Calculated properties

HgCdZn2Te4 (P-4m2) by DFT (r2SCAN) → harmonic mean of the directional hole effective masses 0.166 m₀